## Li2ScBiS4(010) (#12), thickness t = 9.4 Å
DFT-PBEsol results
surface energy: 0.75 J/m2

## TiVO4(100) (#65), thickness t = 6.5 Å
PET-OMat-S (machine-learned potential) results
surface energy: 0.24 J/m2

## PdNiSi2(100) (#31), thickness t = 8.5 Å
MACE-MPA-0 (machine-learned potential) results
surface energy: 1.54 J/m2

## CuAl6(100) (#12), thickness t = 5.6 Å
EAM (force field) results
surface energy: 0.96 J/m2

## B1 ScN(001), thickness t = 11.2 Å
DFT-PBEsol results
surface energy: 1.35 J/m2

## HfTiSi2(100) (#31), thickness t = 3.7 Å
RPBE results
remark: doubtful: it includes the strain energy of another functional's geometry
surface energy: 1.83 J/m2

## HfTiN(100) (#31), thickness t = 4.7 Å
PET-MAD-S 1.6 (machine-learned potential) results
surface energy: 2.64 J/m2

## Cd5HgS6(010) (#8), thickness t = 18.9 Å
DFT (LDA) results
remark: doubtful: it includes the strain energy of another functional's geometry
surface energy: 0.57 J/m2